DFT results

Task: estimate the r²SCAN+rVV10 result for AgBa2CuN (P21/m, No. 11).
Answer: zz component of the Cu electric-field-gradient tensor in its principal axis system -8.13 ×10²¹ V/m², electric field gradient asymmetry η at the copper nucleus 0.78, size of the Cu NMR quadrupolar coupling CQ 43.3 MHz, Cu NQR frequency ν_NQR (highest line) 23.7 MHz, zz component of the Ag electric-field-gradient tensor in its principal axis system -15.3 ×10²¹ V/m² and electric field gradient asymmetry η at the silver nucleus 0.31

Task: estimate the r²SCAN result for Ca3Ga2 (C2/c, No. 15).
Answer: zz component of the Ga electric-field-gradient tensor in its principal axis system -4.49 ×10²¹ V/m², electric field gradient asymmetry η at the gallium nucleus 0.89, size of the Ga NMR quadrupolar coupling CQ 18.6 MHz and Ga NQR frequency ν_NQR (highest line) 10.5 MHz

Task: estimate the r²SCAN+rVV10 result for GeRhTe4 (Cmc21, No. 36).
Answer: zz component of the Rh electric-field-gradient tensor in its principal axis system 0.82 ×10²¹ V/m², electric field gradient asymmetry η at the rhodium nucleus 0.86, zz component of the Ge electric-field-gradient tensor in its principal axis system -13.2 ×10²¹ V/m², electric field gradient asymmetry η at the germanium nucleus 0.27, size of the Ge NMR quadrupolar coupling CQ 62.6 MHz and Ge NQR frequency ν_NQR (highest line) 10.4 MHz

Task: estimate the r²SCAN+rVV10 result for BaCuLaSe3 (Cmcm, No. 63).
Answer: zz component of the Ba electric-field-gradient tensor in its principal axis system -3.34 ×10²¹ V/m², electric field gradient asymmetry η at the barium nucleus 1, size of the Ba NMR quadrupolar coupling CQ 19.0 MHz, Ba NQR frequency ν_NQR (highest line) 11.0 MHz, zz component of the La electric-field-gradient tensor in its principal axis system 2.78 ×10²¹ V/m² and electric field gradient asymmetry η at the lanthanum nucleus 0.42

Task: estimate the r²SCAN result for BiO8RbS2 (R-3, No. 148).
Answer: zz component of the Rb electric-field-gradient tensor in its principal axis system 3.18 ×10²¹ V/m², electric field gradient asymmetry η at the rubidium nucleus 0.00, size of the Rb NMR quadrupolar coupling CQ 10.3 MHz, Rb NQR frequency ν_NQR (highest line) 5.13 MHz, zz component of the Bi electric-field-gradient tensor in its principal axis system -2.97 ×10²¹ V/m² and electric field gradient asymmetry η at the bismuth nucleus 0.00

Task: estimate the r²SCAN result for La6PN4 (Cmcm).
Answer: zz component of the P electric-field-gradient tensor in its principal axis system -2.30 ×10²¹ V/m²

Q: What does r²SCAN give for Ag3PS3 (P21/c, No. 14)?
A: The zz component of the P electric-field-gradient tensor in its principal axis system is -11.0 ×10²¹ V/m² and the electric field gradient asymmetry η at the phosphorus nucleus is 0.13.

Task: estimate the r²SCAN result for Sc3NiIr2Al3 (P-62m).
Answer: zz component of the Sc electric-field-gradient tensor in its principal axis system 1.93 ×10²¹ V/m², electric field gradient asymmetry η at the scandium nucleus 0.98, size of the Sc NMR quadrupolar coupling CQ 10.3 MHz, Sc NQR frequency ν_NQR (highest line) 1.97 MHz, zz component of the Al electric-field-gradient tensor in its principal axis system -0.69 ×10²¹ V/m² and electric field gradient asymmetry η at the aluminum nucleus 0.01

Q: What does r²SCAN+rVV10 give for tin telluride (P63/mmc, No. 194)?
A: The zz component of the Sn electric-field-gradient tensor in its principal axis system is -0.79 ×10²¹ V/m², the electric field gradient asymmetry η at the tin nucleus is 0.00, the zz component of the Te electric-field-gradient tensor in its principal axis system is 9.25 ×10²¹ V/m² and the electric field gradient asymmetry η at the tellurium nucleus is 0.00.

Q: What does r²SCAN give for Mg3CrRh4 (P4/mmm)?
A: The zz component of the Cr electric-field-gradient tensor in its principal axis system is -1.19 ×10²¹ V/m², the electric field gradient asymmetry η at the chromium nucleus is 0.40, the size of the Cr NMR quadrupolar coupling CQ is 4.32 MHz and the Cr NQR frequency ν_NQR (highest line) is 2.22 MHz.

Q: What does r²SCAN give for LaMgPdZn2 (Imm2)?
A: The zz component of the La electric-field-gradient tensor in its principal axis system is 5.27 ×10²¹ V/m², the electric field gradient asymmetry η at the lanthanum nucleus is 0.43, the size of the La NMR quadrupolar coupling CQ is 26.3 MHz, the La NQR frequency ν_NQR (highest line) is 5.52 MHz, the zz component of the Mg electric-field-gradient tensor in its principal axis system is -0.77 ×10²¹ V/m² and the electric field gradient asymmetry η at the magnesium nucleus is 0.39.

Q: What does r²SCAN give for Sc3PdGa3Si2 (P-62m)?
A: The zz component of the Si electric-field-gradient tensor in its principal axis system is -3.52 ×10²¹ V/m² and the electric field gradient asymmetry η at the silicon nucleus is 0.00.

Q: What does r²SCAN+rVV10 give for Ba2LaSe5Zn (Cmc21, No. 36)?
A: The zz component of the La electric-field-gradient tensor in its principal axis system is -8.67 ×10²¹ V/m², the electric field gradient asymmetry η at the lanthanum nucleus is 0.35, the size of the La NMR quadrupolar coupling CQ is 43.2 MHz, the La NQR frequency ν_NQR (highest line) is 9.14 MHz, the zz component of the Zn electric-field-gradient tensor in its principal axis system is 2.28 ×10²¹ V/m² and the electric field gradient asymmetry η at the zinc nucleus is 0.61.

Q: What does r²SCAN+rVV10 give for CsAg2Cl3 (Immm)?
A: The zz component of the Cs electric-field-gradient tensor in its principal axis system is 2.01 ×10²¹ V/m², the electric field gradient asymmetry η at the cesium nucleus is 0.18, the size of the Cs NMR quadrupolar coupling CQ is 0.167 MHz, the Cs NQR frequency ν_NQR (highest line) is 0.036 MHz, the zz component of the Ag electric-field-gradient tensor in its principal axis system is -1.49 ×10²¹ V/m² and the electric field gradient asymmetry η at the silver nucleus is 0.16.

Task: estimate the r²SCAN+rVV10 result for ordered AlSeI0.5Br0.5 (Cm, No. 8).
Answer: zz component of the I electric-field-gradient tensor in its principal axis system 52.3 ×10²¹ V/m², electric field gradient asymmetry η at the iodine nucleus 0.23, size of the I NMR quadrupolar coupling CQ 871 MHz, I NQR frequency ν_NQR (highest line) 258 MHz, zz component of the Br electric-field-gradient tensor in its principal axis system 32.0 ×10²¹ V/m² and electric field gradient asymmetry η at the bromine nucleus 0.12

Task: estimate the r²SCAN result for La2Zn17 (R-3m, No. 166).
Answer: zz component of the La electric-field-gradient tensor in its principal axis system -1.94 ×10²¹ V/m², electric field gradient asymmetry η at the lanthanum nucleus 0.00, size of the La NMR quadrupolar coupling CQ 9.68 MHz and La NQR frequency ν_NQR (highest line) 2.07 MHz